When a dilute Si solute in MgTi5N6 in C2/m, No. 12 is calculated with r2SCAN meta-GGA, the ΔH_sol(Si on N site) is 4.82 eV, the E_sol(Si_N) at the solubility limit is 5.32 eV and the Si_N defect relaxation volume ΔV_rel is 13.4 Å^3.